First-principles data

W at the Σ27 (115)[1-10] symmetric tilt grain boundary in fcc Cu, 1.0 solute atoms per nm² by DFT (PBEsol) (remark: the same calculation in r2SCAN missed its lab check; may depend on the cell's size) → segregation energy at the most favorable segregation site, referenced to the lowest-energy bulk Cu site (negative means segregation is favorable) -0.42 eV